Calculated properties

monoclinic O9Ta3Y (No. 11) by r2SCAN, quasi-harmonic to first order -> αV/3 at 300 K (r2SCAN) 6.2 10⁻⁶/K, mean αL (r²SCAN, 300–1000 K) 7.4 10⁻⁶/K, r2SCAN-calculated mean Grüneisen constant at 300 K 1.08, r2SCAN thermal pressure coefficient at 300 K 2.72 MPa/K
tetragonal CdHgMg2S4 (No. 111) by r²SCAN -> crystallographic density Dx 4.23 g/cm^3, E_hull (compound itself excluded from the hull) 26 meV atom⁻¹, E_coh 3.16 eV per atom
trigonal Cl2N3Zr4 (No. 164) by LDA -> B0 75 GPa
orthorhombic F2O (No. 41) by rev-vdW-DF2 -> heat of formation -0.04 eV per atom
orthorhombic H4Li2Pd (No. 64) by r²SCAN -> heat of formation -0.33 eV per atom
tetragonal Al2As4SiZn (No. 121) by r²SCAN -> r2SCAN-calculated ε_inf 9.47
NiAs-type BaO (10-11) surface by r²SCAN (remark: perhaps lowered by a distortion) -> surface energy σ 0.55 J m-2
orthorhombic AsMn3 (No. 63), double counting: fixed, bands: r2scan, kelvin: 600 by r2SCAN+DMFT at 600 K with a fixed double counting -> relative resistivity variation (assumed scattering rate 1/τ → 0.1/τ) 0.00 %, DMFT-calculated S²/ρ in the PM phase at 600 K 0.3 μW/(cm K²), paramagnetic DMFT electronic thermal conductivity at 600 K 6.1 W/m·K
trigonal Al4C3LuN (01-11) surface (No. 156) by r²SCAN -> surface energy σ 1.81 J m-2
tetragonal GaK2Na6Pd (No. 129) by r²SCAN -> mean interband contribution to Im ε between 800 and 2500 nm 11.5, mean absorption cross section per unit volume of a small sphere in water at wavelengths from 700 to 1350 nm 6.0 μm² per μm³, mean absorption cross section per unit volume of a small sphere in water at wavelengths from 400 to 700 nm 115.1 μm² per μm³
monoclinic AlB2GaO6 (No. 13) by MPB, on r2SCAN with the gap of HSE06 -> shortest anomalous-dispersion wavelength λ_min of a waveguide 520 nm
LiPdGe (P63/mmc) by r²SCAN -> crystallographic density Dx 7.01 g/cm^3, E_hull (compound itself excluded from the hull) 23 meV atom⁻¹, E_coh 3.70 eV per atom, total DOS at the Fermi energy 0.31 per eV per atom